DFT results

| formula | space group | case | method | result |
|---|---|---|---|---|
| ordered K₁.₅Na₁.₅Cu₃As₂ | Cm | biaxially strained by -2.25% in the (001) plane | PBEsol | reciprocal of the direction-averaged inverse hole effective mass 0.458 m_e; E_strain 2.719 meV/atom; half-trace of the in-plane stress tensor (compression negative) -0.867 GPa |
| ordered W₀.₅Mo₀.₅S₁.₇₅Se₀.₂₅ | - | nanosheet, under an in-plane biaxial strain of +0.5% | HSE06 | calculated smallest valence-to-conduction band gap at the same k-point 2.147 eV |
| cobalt nickel oxide (CoNiO₄) | - | nanosheet, uniaxial ε = +2% along the shortest lattice translation | PBEsol | lattice parameter a 2.843 Å; b lattice parameter 4.802 Å; average nearest-neighbor distance 1.852 Å; distance between the outermost atomic planes 1.836 Å; minimum distance from Ni to its nearest neighbors 1.857 Å; longest center-to-vertex distance in the Ni coordination polyhedron 1.871 Å |
| CuIn intermetallic | R3̄m | - | PBE | atomic volume 18.6 A^3/atom |